Calculated properties

1. 4H-SiC [P63mc], Mg on Si's site next to Sc on Si's site, 4H polytype, charge -1, spin 1, on the hexagonal site of Si and the quasi-cubic site of Si, about C1 symmetry, nucleus: C with 3 Si at 1.85 to 1.86 Å and 1 Mg at 2.14 Å, 3.3 Å from the atom with the most spin: DD-PBE0 on HSE06 geometries (remark: the ground state is unsure) isotropic ¹³C hyperfine coupling a 18.5 MHz, axial ¹³C hyperfine coupling b (A∥ = a + 2b) 22.8 MHz, net spin on the atom (in its Voronoi cell) 0.472 electrons
2. carbon [Fd-3m], Al<sub>C</sub>-Mg<sub>C</sub> associate, charge 0, spin 1/2, about Cs symmetry, nucleus: C with 4 C at 1.53 to 1.55 Å, 2.43 Å from the atom with the most spin, mean of 2 alike: r2SCAN on HSE06 geometries (remark: in a test radical the isotropic part was over 25% off the all-electron value) isotropic ¹³C hyperfine coupling a 11.2 MHz, axial ¹³C hyperfine coupling b (A∥ = a + 2b) 2.72 MHz